We ran hybrid DFT (HSE06) on YBiCu2S4 (space group P2/m) and found that its calculated energy band gap is 1.21 eV.
We ran r2SCAN+rVV10 on bromine trichloride (space group R-3, rhombohedral) and found that its calculated energy band gap is 2.26 eV.
We ran hybrid DFT (HSE06) on rubidium hexafluoroplatinate(IV) (space group P-3m1, trigonal) and found that its calculated energy band gap is 4.93 eV.
We ran hybrid DFT (HSE06) on KNO6S (space group P3, trigonal) and found that its calculated energy band gap is 1.96 eV.